First-principles data

crystal	symmetry	system	method	remark	average electron effective mass [m₀]
ordered AlP0.2Sb0.8	R3m, No. 160	-	LDA	doubtful: the gap is so narrow that the bands may be inverted	0.14
Bi2Si2O7	C2/m	+1% biaxial strain in the (001) plane, other dimensions held	HSE06	-	0.75
ordered Sc0.2Al0.8N	Imm2, No. 44	-	r2SCAN	-	0.56
Sr4As2ClBr	P-1, No. 2	-	PBEsol	-	0.33
silver tetracyanoborate	P-43m, No. 215	-	TASK	-	2.84
delafossite silver indium oxide	R-3m, No. 166	-3% biaxial strain in the (11-20) plane	r2SCAN	-	0.35
C8H6Te2	P2_1/c, No. 14	-	r2SCAN+D3(BJ)	doubtful	3.57
AlNF	C2/m, No. 12	-	r2SCAN+rVV10	doubtful: the gap is so narrow that the bands may be inverted	0.55
CaBiSe2Br	C2/m, No. 12	-	N12	-	0.30
Sr3AsClBr2	P4/mmm, No. 123	-0.5% biaxial strain in the (001) plane	TASK	-	0.44
Nb2Co2SiGe	P-4m2, No. 115	-1.2% uniaxial strain along [001]	r2SCAN	-	0.24
CsY2F7	Cmmm, No. 65	-	AK13	-	2.54
CsInMo2O8	P-3m1, No. 164	-	PBEsol	doubtful	2.95
Sr3HfTiMnO9	P3m1	on the lattice of Ba3HfTiMnO9	PBEsol	doubtful	0.78
Cs2CaSnO4	P-1, No. 2	P-1 order	PBEsol	-	0.35
Mg4ZnSeTe4	Cm	-	PBEsol+D4	-	0.15
C6H14N8NiO2	P21/c	-	mTASK	-	2.04
KSrGeO3F	P-6m2, No. 187	-	PBEsol	-	0.51
germyl chloride	Cmc2_1, No. 36	at 4 GPa	LDA	-	0.46
elpasolite cesium sodium scandium chloride	-	+1% biaxial strain in the (001) plane	HSE06	doubtful	2.70
C16H6Cl2N4	P2_1/c, No. 14	at 2 GPa	r2SCAN	-	1.89
K2BaTa2O7	I4/mmm, No. 139	-	LDA	-	0.42
rocksaline MgMoN2	-	+1.5% biaxial strain in the (0001) plane	optB88-vdW	-	0.58
Mg4ZnSSe4	P1, No. 1	-3% uniaxial strain along [001], other dimensions held	PBEsol	-	0.18